Computed values

Compound & System & Functional & Remark & Reaction energy for chemisorption from the gas, with reaction at the surface (negative = exothermic) [eV] \\
\hline
RuO$_{4}$ on Ru(0001) with every fcc hollow filled by H & coverage 0.99 per nm², reacted: RuO4H (with H from the surface, on Ru) & rev-vdW-DF2 & not checked against measurements; other products may be lower & -1.81 \\
AsH$_{3}$ on an otherwise clean Rh(111) surface & coverage 1.01 per nm², reacted: split into As (on Rh) and 3 × H (on Rh), 3 As-H bonds opened & r2SCAN+rVV10 & this method missed its lab check; other products may be lower & -4.48 \\
AlMe2Cl adsorbed on bare rutile GeO2(110) & coverage 0.93 per nm², reacted: split into AlCH3Cl (on O) and CH3 (on Ge), 1 Al-C bond opened & rev-vdW-DF2//r2SCAN+rVV10 & not checked against measurements; depends on the slab's thickness; counts from the monomer, though the vapour can be largely dimers; other products may be lower & -3.55 \\
SiH$_{2}$Cl$_{2}$/InP(110), clean surface & coverage 0.68 per nm², reacted: split into SiH2Cl (on P) and Cl (on In), 1 Si-Cl bond opened & RPBE-D3//r2SCAN+rVV10 & the same calculation in r2SCAN+rVV10 missed its lab check; other products may be lower & -1.16 \\